TaPd in P4/nmm, Li_{Pd}, 1 out of 16 by PBEsol → substitution energy E_sub 1.40 eV
Y4RuIr in C2/c, neutral Ru vacancy, 24-atom cell, from the pure elements by HSE06 (remark: doubtful: it includes the strain energy of another functional's geometry) → defect formation energy 2.02 eV
Ca2LaZn2Ga2 in R-3m, (11-20)-oriented surface, slab thickness = 6.6 Å by r2SCAN → mean distance to the closest neighbouring atom 2.783 angstrom, height difference between the highest and lowest nuclei in the film 4.642 angstrom, minimum atomic pair distance r_min 2.518 angstrom
InGaAlP3 in Pm, In_{Al}^{×} (site 2 of 2), simulation box of 24 atoms by vdW-DF3-opt1 → computed maximum bandgap in the neighbourhood of the Fermi energy 1.312 eV, computed energy separation between the highest filled and lowest empty states 1.312 eV
Ag3AsO4 in P-43n, Al substituting for As, 1 in 4 by r2SCAN → lattice parameter a 6.083 angstrom, avg. dopant–NN distance (4 neighbors) 1.772 angstrom, change in average atomic volume -2.741 %
KAgO2 in Cmcm by AM05 → atomic volume 19.5 A^3/atom
WFe2Ni in I-4m2, (100)-oriented surface, slab thickness = 3.6 Å by PBEsol → specific surface energy 3.30 J m⁻²
In2Ga5PAs6 in R3m, V_{In}^{×} (site 2 of 2), 42 atoms per supercell, pure elements as reference by HSE06 (remark: doubtful: it includes the strain energy of another functional's geometry) → defect formation energy 3.23 eV
Ti4MoCu3 in P4/mmm, Mn substituting for Mo, 1 in 4 by PBEsol → substitution energy E_sub -0.29 eV
SrTiF6 in Fm-3m by r2SCAN → ΔE_f -3.92 eV per atom
TaMo3S7Se in P3m1, V_{Se}^{×}, simulation box of 48 atoms by GFN1-xTB (tight binding) (remark: doubtful: it relaxed to a cell whose proportions differ from the given one's by over 8%) → electronic density of states near the Fermi level (within about 0.4 eV) 0.234 states/eV per atom
CrNiGe in Cmcm, Ge_{Cr}^{×}, 24 atoms per supercell, pure elements as reference by PBEsol → defect formation energy 0.98 eV
Cr12Sn3Si in Fm-3 by OFR2 (remark: doubtful: it includes the strain energy of another functional's geometry) → mixing energy relative to Cr3Si and Cr3Sn in the Pm-3n structure 1.974 meV atom⁻¹
La3Bi7, (010)-oriented film, thickness: approx. 13 Å by r2SCAN → vacuum work function 3.61 eV
η-Ti3N2 in R-3m, (11-20)-oriented surface, slab thickness = 6.0 Å by PBEsol → electronic density of states near the Fermi level (within about 0.2 eV) 0.764 states/eV per atom
Si5C3 in P3m1, C_{i}^{×}, 32-site supercell, μ_Si at the Si-rich limit by PET-MAD-S 1.6 (machine-learned potential) → defect formation energy 2.38 eV